| Formula | Case | Theory | Remark | Result |
|---|---|---|---|---|
| initially clean buckled-dimer Si(100)-p(2×2) with 10.2 Cl atoms added per nm² | one impact of a neutral 25 eV Kr atom, along the normal, straight-in line passing 1.55 Å from Cl (z = −0.7 Å) and 1.81 Å from Cl (z = −1.9 Å), z from the top, slab at 0 K | r2SCAN+rVV10 on r2SCAN geometries | not checked against measurements; one trajectory, not a mean | residual energy change ΔE (relaxed slab and departed species at rest minus unperturbed slab and free projectile) 3.01 eV |
| rhombohedral perovskite lanthanum aluminate | Bi dopant on an Al site, spin state with total moment 1 μB for defect charge +1 and 0 μB for defect charge 0 | HSE06 | one charge is never the lowest (negative U) | trap level Et − Ev (+/0) 2.82 eV; trap depth Ec − Et (+/0) 2.64 eV |
| fluorinated monoclinic HfO2(001), with 7.6 bridging F per nm² | surface Hf atom (bonded to 4 O and 2 F, and to N of the adsorbate; 0.9 Å below the adsorbate-free surface's top heavy atom) beside intact adsorbed SiMe2(NMe2)2, coverage 0.95 per nm² | r2SCAN ΔSCF on r2SCAN+rVV10 geometries | its lab check passed, but had no case like this; one of several forms of this termination; the surface is metastable, as it has a lower form; its calibration, in a metal, may not carry over; less sure for a transition metal in a compound | Hf 4f7/2 BE (vs. E_vac of the adsorbate-free surface, one-point calibration to experiment) 22.65 eV |
| FE PbZr0.5Ti0.5O3 (tetragonal, P4mm, (001) orientation) contacted on both sides by TiN(001) electrodes shorted together | 16 cation planes thick, ending in (Zr,Ti)O2 below and PbO above, ordered alloy, rock-salt TiN strained to fit the film, abrupt single-domain model, polarized away from the top interface | r2SCAN+rVV10 | the same calculation in HSE06 missed its lab check; the electrode is strained by up to 5.5%; sensitive to spin; carriers spilled into the film in r2SCAN+rVV10, so barriers and fields reflect a pinned band edge, not the interface; electrons in the film probably pin an interface's barrier | conduction-band offset from the electrode Fermi level (P away from the interface) 0.05 eV; n-type Schottky barrier with polarisation pointing towards the interface -0.26 eV; hole Schottky barrier height with polarization pointing away from the interface 2.75 eV; hole Schottky barrier height with polarization pointing toward the interface 3.06 eV |
| corundum (Al2O3) | carbon on the oxygen site paired with magnesium on the aluminum site (CO–MgAl), defect charge 0, C1 point symmetry | r²SCAN | - | d(C–O) at the defect 1.613 Å; total spin magnetic moment 1 μ_B |
| Ti(CH3CH(CH2)O) adsorbed on Si/Ti-terminated Ti5Si3(0001) | - | optB88-vdW//rev-vdW-DF2 | the same calculation in rev-vdW-DF2 missed its lab check | formation energy relative to Ti(s), CH4(g), H2O(g) and H2(g) -0.45 eV |
| bare InP(110) surface | surface In atom (bonded to 3 P, and to N of the adsorbate; 0.3 Å below the adsorbate-free surface's top heavy atom) beside intact adsorbed SiMe2(NMe2)2, areal coverage of 0.68 per square nanometer | r2SCAN ΔSCF on r2SCAN+rVV10 geometries | its lab check passed, but had no case like this; its calibration, in a metal, may not carry over | In 3d5/2 BE (vs. E_vac of the adsorbate-free surface, one-point calibration to experiment) 449.26 eV |
| trigonal YOF | bromine on the fluorine site (BrF), chemical potentials referenced to the elemental phases | r2SCAN with HSE06 band edges | not checked against measurements | defect formation energy E^f for a mid-gap Fermi level 6.16 eV; preferred defect charge q with the electron chemical potential at mid-gap 0.00 e |